## Ge2SiSn in P63mc, No. 186, -1.6% biaxial strain in the (0001) plane
PBEsol results
calculated band-gap energy: 0.00 eV

## GaAlNP in Pmc21, -0.75% biaxial strain in the (001) plane
HSE06@PBE results
calculated band-gap energy: 0.98 eV

## AgLaO2 in R-3m, No. 166, at 5 GPa
HSE06@PBE results
remark: doubtful: the step to a band edge, which was taken from another method's bands, may not hold here
calculated band-gap energy: 4.29 eV

## Zr3SnO8 in Pm-3m
HSE06 results
calculated band-gap energy: 1.97 eV

## AlGaIn2O6 in Cm, No. 8, +2.25% uniaxial strain along [010]
HSE06@PBE results
calculated band-gap energy: 3.47 eV

## Mo2SSe3, sheet
HSE06@PBE results
calculated band-gap energy: 2.10 eV

## GaInO3 in R32, No. 155
PBEsol results
calculated band-gap energy: 1.64 eV
observed: GaInO3 (β-Ga2O3 type, C2/m): band gap = 3.3 eV (approximate)

## Mo2SeTe3 in P3m1, No. 156
TASK results
calculated band-gap energy: 0.75 eV

## HfNNbO3 in P21, No. 4, -1.5% biaxial strain in the (001) plane
HSE06 results
calculated band-gap energy: 3.75 eV

## CaFeO6SrTa in F-43m, No. 216
PW91 results
calculated band-gap energy: 0.00 eV

## LaPb2TaO6 in C2/m
r²SCAN results
calculated band-gap energy: 2.32 eV

## InGaPAs in P3m1, -2% uniaxial strain along [0001]
PBEsol results
calculated band-gap energy: 0.16 eV

## C2GaV in P63mc, No. 186
PBEsol results
remark: doubtful
calculated band-gap energy: 0.34 eV

## CdMgO4Zn2 in P3m1, No. 156, P3m1 order with 30% unlike pairs
HSE06@PBE results
calculated band-gap energy: 1.82 eV

## Ag2GeO6Rb2Si in C2, No. 5, on the lattice of K2Ag2SiGeO6
HSE06 results
calculated band-gap energy: 2.90 eV

## Al2NiRu in P4/mmm, No. 123, +2% biaxial strain in the (110) plane, other dimensions held
LDA (VWN) results
calculated band-gap energy: 0.00 eV